Computed values

r2SCAN run on O vacancy with added F near the amorphous HfO₂/amorphous SiO₂ interface, 0.3 Å from interface 1 on the amorphous HfO₂ side (remark: one site in one model; a lower structure may be missing; its depth differs with its charge; not checked against measurements) finished: dissociation energy for release of a free F atom, EF = E_VBM of a-HfO₂ = 3.99 eV, E_bind of F (isolated-atom reference, positive = stable against loss of the atom), EF at mid-gap of amorphous HfO₂ = 6.21 eV
PBE0-D3(BJ)//ωB97X-D3(BJ) run on the gas-phase dissociative ionization e⁻ + AlMe2(OAc) → AlMe(OAc) + CH3⁺ + 2 e⁻ (remark: not checked against measurements) finished: thermochemical reaction threshold ΔE(0 K) = 13.54 eV
a collision-limit estimate on CCSD(T)//PBE0-D3(BJ) run on gas-phase reaction RhCp(CO)(PEt3) → RhCp(CO) + PEt3 (remark: not checked against measurements; a ground state's spin is unsure) finished: log10 k∞ (s⁻¹), upper bound, 200 °C = -9.9, log10 k∞ (s⁻¹), upper bound, 300 °C = -4.7, log10 k∞ (s⁻¹), upper bound, 400 °C = -1.0
rev-vdW-DF2 run on SiH₃F adsorbed on the (110) facet of tetragonal-phase MoSi₂ terminated by molybdenum and silicon finished: shortest Si_ads–Si_surf distance = 2.46 Å, d(Si_ads–Mo_surf), shortest = 2.83 Å, d(H_ads–Mo_surf), shortest = 1.82 Å, F–Si bond distance in the adsorbate = 1.63 Å, r_max(Si–H), adsorbate-internal bonds = 1.86 Å
DD-RSH-CAM run on rutile TiO2 (P42/mnm), interstitial Pt (remark: this charge state isn't settled) finished: nearest-neighbour Pt–O distance, charge state +4 = 1.94 Å, nearest-neighbour Pt–O distance, charge state +2 = 1.95 Å
r²SCAN+rVV10//rev-vdW-DF2 run on decomposition of chemisorbed or physisorbed CH₃CH(CH₃)CH₃ to surface-bound CH₃CH(CH₂)CH₃ and H on Al/Co-terminated CoAl(110) (remark: not checked against measurements; the slab's lower magnetic state isn't used) finished: ΔE_rxn (species adsorbed separately) = -0.36 eV
ωB97X-D3(BJ) run on transition state of the gas-phase ligand exchange Cu(dmap)2 + Si2H6 → CuH(dmap) + CH3N(CH3)CH2CH(CH3)OSiH2SiH3, doublet path; dmap: 1-dimethylamino-2-propoxide finished: r_Si–O (forming bond) = 1.84 Å, Mayer bond order (MBO) of the Si–O bond being formed = 0.60
rev-vdW-DF2 run on reaction Al(hfac)(CH3)* → Al(hfac)* + CH3* on Rh(111), hfac: hexafluoroacetylacetonate finished: breaking Al-C bond distance at the TS = 2.87 Å, transition-state imaginary-mode wavenumber with immobile slab atoms, sign dropped = 127 cm^-1, net Bader charge of the adsorbate at the transition state = 0.25 e, E_ZPE(TS) − E_ZPE(IS) = -0.04 eV
r²SCAN+rVV10 run on O2 adsorbed on W(110), with half a layer of O in threefold hollows (2×1), coverage 0.88 per nm², reacted: split into 2 × O (on W), 1 O-O bond opened (remark: not checked against measurements; other products may be lower) finished: ΔE_ads, reactive, from the gas phase (exothermic < 0) = -8.16 eV
r2SCAN run on silicon carbide (SiC) (P6₃mc), Ni_i at the 90° Si-core Shockley partial in the basal plane, 4H polytype, Burgers vector 1/3⟨1-100⟩, line along ⟨11-20⟩, glide plane (0001), core structure: glide set, with the double-period reconstruction, one defect per 12.3 Å of line (remark: not checked against measurements) finished: +2/+1 charge-state transition energy at the dislocation core, referenced to the bulk valence band edge = 0.67 eV, +1/0 charge-state transition energy at the dislocation core, referenced to the bulk valence band edge = 0.94 eV, 0/-1 charge-state transition energy at the dislocation core, referenced to the bulk valence band edge = 2.02 eV, charge transition level ε(+1/0) in the bulk, relative to the VBM = 0.23 eV
r²SCAN+rVV10 run on gaseous toluene, C atom (bonded to H and 2 C; the 3rd highest in binding energy of 3 such; one of 2 alike), isolated, in vacuum finished: d(C–H) = 1.08 Å, d_C-C = 1.39 Å
ωB97X-D3(BJ) run on gaseous Mo(NtBu)2Br2⁻, doublet, anion of: dibromobis(tert-butylimido)molybdenum finished: q_Hirshfeld(Mo) = 0.54 e, least positive Hirshfeld charge on one tert-butylimido ligand = -0.39 e, most positive Hirshfeld charge on one tert-butylimido ligand = -0.36 e, Hirshfeld charge on each Br atom = -0.40 e, Hirshfeld atomic spin population of molybdenum = 0.83, lowest Hirshfeld spin population on one tert-butylimido ligand = 0.00